First-principles data

## B-doped layered hexagonal GaN (2.08% of cation sites, layers held flat), unstressed, disorder represented by a single Ga47BN48 quasirandom cell
DFT-PBEsol results
remark: not checked against measurements
relative energy with respect to the wurtzite phase: 460.6 meV per formula unit

## sphalerite-type GaN with Sr and Ti occupying 12.5% and 12.5% of the cation sublattice, respectively, unstressed, disorder represented by a single Ga36Sr6Ti6N48 quasirandom cell
HSE06 on r2SCAN+rVV10 geometries results
remark: not checked against measurements; sensitive to the k-mesh or electronic state
relative energy with respect to the wurtzite phase: 28.6 meV per formula unit

## halite-structured Al0.75Sc0.25N with a cation-site Be occupancy of 4.17% and an anion-site O occupancy of 4.17%, unstressed, disorder represented by a single Al34Sc12Be2N46O2 quasirandom cell
HSE06 on r2SCAN+rVV10 geometries results
remark: the same calculation in r2SCAN+rVV10 missed its lab check
relative energy with respect to the wurtzite phase: 177.6 meV per formula unit

## rock salt-type GaN:Zn,Mo (6.25% Zn, 2.08% Mo, relative to all cations), unstressed, disorder represented by a single Ga44Zn3MoN48 quasirandom cell
DFT-PBEsol results
remark: the same calculation in r2SCAN+rVV10 missed its lab check
relative energy with respect to the wurtzite phase: 790.0 meV per formula unit

## halite-type Al0.67Sc0.33N with indium replacing 16.7% of the host cations, unstressed, disorder represented by a single Al24Sc16In8N48 quasirandom cell
r2SCAN+rVV10 results
remark: this method missed its lab check
relative energy with respect to the wurtzite phase: 165.1 meV per formula unit

## Ga-doped layered hexagonal Al0.83Sc0.17N (16.7% of cation sites, layers held flat), unstressed, disorder represented by a single Al32Sc8Ga8N48 quasirandom cell
DFT (LDA) results
remark: not checked against measurements
relative energy with respect to the wurtzite phase: 164.4 meV per formula unit

## In-doped layered hexagonal AlN (4.17% of cation sites, layers held flat), unstressed, disorder represented by a single Al46In2N48 quasirandom cell
DFT (LDA) results
remark: not checked against measurements
relative energy with respect to the wurtzite phase: 212.1 meV per formula unit

## rock salt ZnO with Sr on 4.17% of the cation sites, stress-free, one quasi-random Zn46Sr2O48 cell
DFT-PBEsol results
remark: the same calculation in r2SCAN+rVV10 missed its lab check
relative energy with respect to the wurtzite phase: 223.1 meV per formula unit

## layered hexagonal (held flat) Al0.83Sc0.17N with compensating vacancies on 2.08% of the cation sites and compensating vacancies on 2.08% of the N sites, unstressed, disorder represented by a single Al39Sc8N47 quasirandom cell
HSE06 on r2SCAN+rVV10 geometries results
remark: not checked against measurements
relative energy with respect to the wurtzite phase: 113.7 meV per formula unit

## B-doped layered hexagonal GaN (4.17% of cation sites, layers held flat), unstressed, disorder represented by a single Ga46B2N48 quasirandom cell
HSE06 on r2SCAN+rVV10 geometries results
remark: not checked against measurements
relative energy with respect to the wurtzite phase: 469.1 meV per formula unit

## cubic zinc-blende AlN with 8.33% of the cations substituted by In, unstressed, disorder represented by a single Al44In4N48 quasirandom cell
DFT-r2SCAN results
remark: not checked against measurements
relative energy with respect to the wurtzite phase: 40.3 meV per formula unit

## rock salt-type AlN:Mg,Ti (16.7% Mg, 16.7% Ti, relative to all cations), unstressed, disorder represented by a single Al32Mg8Ti8N48 quasirandom cell
DFT (LDA) results
remark: the same calculation in r2SCAN+rVV10 missed its lab check
relative energy with respect to the wurtzite phase: -3.0 meV per formula unit